First-principles data

Compound; Space group; Method; Principal component of the electric field gradient at the germanium site [×10²¹ V/m²]; Asymmetry parameter η of the Ge EFG tensor; Magnitude of e²qQ/h at the Ge site [MHz]; Highest zero-field quadrupole resonance frequency of the Ge nuclei [MHz]; Principal component of the electric field gradient at the vanadium site [×10²¹ V/m²]; Asymmetry parameter η of the V EFG tensor
GeVTe3; P-1; r2SCAN+rVV10; -6.34; 0.34; 30.1; 4.96; -4.62; 0.86